DFT results

Nb₆WZn in I4/mmm by HSEsol => density of states within about 0.2 eV of the Fermi level 0.856 states/eV per atom